Simulation summary

Calculations on the Cl_S defect in tetragonal Ag₃GeS₄ (I-42m) (sublattice concentration 1/16) with r²SCAN yield a lattice constant a of 5.689 Å, a lattice constant c of 11.24 Å, a mean distance from the doped site to its 4 nearest neighbours of 2.845 Å and a change in volume per atom of 1.683 %. Calculations on tetragonal VPt₈ (I4/mmm) with r²SCAN yield a lattice constant a of 8.335 Å, a lattice constant c of 3.878 Å, a density of 19.87 g/cm³, a mean distance to the nearest neighbour of 2.705 Å and a shortest distance between two atoms of 2.675 Å. Calculations on the Ge_Mg defect in cubic Mg₂VO₄ (Fd-3m) (sublattice concentration 1/8) with GGA-PBEsol yield a lattice constant a of 8.338 Å, a mean distance from the doped site to its 6 nearest neighbours of 1.939 Å and a change in volume per atom of 0.384 %. With r²SCAN, we obtain for monoclinic TiPtCu₂ (P2₁/m) a lattice constant a of 4.637 Å, a lattice constant b of 4.459 Å, a lattice constant c of 5.262 Å, a density of 11.30 g/cm³, a mean distance to the nearest neighbour of 2.549 Å and a β of the conventional cell of 90.51 °. Calculations on Ag substituting for Mg in MgGeP2 (I-42d) (1 in 10) with r²SCAN yield a lattice constant a of 5.777 Å, a lattice constant c of 10.52 Å, a mean distance from the doped site to its 4 nearest neighbours of 2.495 Å and a change in volume per atom of -0.463 %. With r²SCAN, we obtain for the Cu_Si defect in tetragonal La₂Ni₂GeSi (P4mm) (sublattice concentration 1/4) a lattice constant a of 4.221 Å, a lattice constant c of 6.937 Å, a mean distance from the doped site to its 4 nearest neighbours of 2.568 Å and a change in volume per atom of 0.267 %. With r²SCAN+rVV10, we obtain for In2ZrI6 (R-3) a lattice constant a of 8.039 Å, a lattice constant c of 19.27 Å, a density of 4.999 g/cm³, a mean distance to the nearest neighbour of 2.983 Å and a mean spacing of the layers of 6.422 Å. Calculations on monoclinic Rb₄Au₂O (C2/m) with HSE yield a lattice constant a of 13.40 Å, a lattice constant b of 4.419 Å, a lattice constant c of 9.351 Å, a density of 5.126 g/cm³, a mean distance to the nearest neighbour of 2.867 Å and a β of the conventional cell of 118.4 °.